| Formula | Space group | System | Theory | Result | experiment |
|---|---|---|---|---|---|
| 2H-germanium | - | +2% strain applied along the [11-20] axis | DFT (PBE) | computed VBM–CBM gap 0.00 eV | - |
| Br1 Ga1 S1 | - | two-dimensional (2D) nanosheet | r2SCAN meta-GGA | valence band maximum below the vacuum level 6.66 eV | - |
| 3R-MoS2 | R3m | +2.4% uniaxial strain along [11-20], other dimensions held | GW (G0W0 from PBE) | computed direct band gap 2.152 eV | - |
| ZrSn2S3Se3 | P3m1 | on the lattice of TiSn2S3Se3 | rev-vdW-DF2 | mean nearest-neighbour (NN) spacing 2.630 angstrom; average nearest-neighbor distance at the 6-coordinate Zr site 2.677 angstrom | - |
| Gd1 P2 Y1 | R-3m, #166 | - | PET-OMat-S (machine-learned potential) | volume 23.2 Å3/atom | - |
| tetragonal lead(II) titanate | P4mm, #99 | - | LDA (VWN) | computed VBM–CBM gap 1.69 eV | - |
| Ni1 Pt2 Si4 Ti1 | Pm, #6 | under biaxial strain of -2% in the (010) plane | DFT (PBE) | DOS within ~0.2 eV of E_F 0.544 states/eV per atom; strain-induced change in total energy 6.886 meV atom⁻¹; mean in-plane stress σ_∥ (positive = tensile) -3.902 GPa | - |
| Ga4P3As | Cm | - | HSE06@PBE | computed VBM–CBM gap 2.16 eV | GaP0.75As0.25 (alloy, F-43m): band gap 2.12 eV (300 K, indirect, single-crystal epitaxial film, optical measurement) |
| diniobium pentoxide (Nb₂O₅) | C2/m, #12 | - | DFT (PBE) | computed VBM–CBM gap 2.64 eV | Nb2O5 (phase not stated): band gap 3.4 eV (approximate) |
| Co1 Hf2 Ni3 Si4 | C222, #21 | under biaxial strain of -1.5% in the (001) plane | DFT (PBE) | DOS within ~0.2 eV of E_F 0.550 states/eV per atom; spin polarization near E_F 0.94 %; largest local magnetic moment (spin contribution) 0.550 Bohr magnetons; strain-induced change in total energy 6.518 meV atom⁻¹; mean in-plane stress σ_∥ (positive = tensile) -4.940 GPa | - |
| calcium pernitride (CaN₂) | I4/mmm, #139 | - | AM05 | DOS within ~0.2 eV of E_F 0.455 states/eV per atom; average electron speed at the Fermi level 5.376 10⁵ m/s | - |
| indium(II) sulfide (InS) | - | two-dimensional (2D) nanosheet, same cell size and shape as InSe | WC | valence band maximum below the vacuum level 6.08 eV | - |
| ordered Ge₀.₂₅Si₀.₇₅O₂ | Pmmm, #47 | - | DFT-LDA | m_e* 0.51 m_e | - |
| S2 Se2 Sn1 Ti1 | P2/m, #10 | - | DFT (PBEsol) | DOS within ~0.2 eV of E_F 0.259 states/eV per atom | - |
| Na2CoAlO4 | C2/m | - | PET-MAD-S 1.6 (machine-learned potential) | B_0 140 GPa | - |
| Cd4 Mn2 O7 | Cmce, #64 | - | PBE+U | largest local magnetic moment (spin contribution) 3.790 Bohr magnetons | - |